Within PBE0-D3(BJ)//ωB97X-D3(BJ), the reaction SeO2Br(g) + e⁻ → SeO2⁻(g) + Br(g) (remark: not checked against measurements) is found to have a thermochemical threshold at 0 K of -1.55 eV.
a peroxide O-O bond arising from self-trapping of holes (net charge +2) in amorphous In-Ga-Zn-O with [In]:[Ga]:[Zn] = 5:1:6 (on atoms within a few Å of an O site at the top of the valence band, originally bonded to Zn at 1.99 Å, Zn at 2.01 Å, In at 2.10 Å, Zn at 2.17 Å, Fermi level at the conduction band minimum, against the perfect film) was studied in DD-PBE0 (remark: a learned potential made the glass; not checked against measurements, and a related check on crystals missed; one site in one model), where its defect formation energy, q = +2 equals 3.92 eV.